Calculated properties

DFT-HSE06 gives Co2SnPb3 (Fmm2) a computed Eg of 0.00 eV.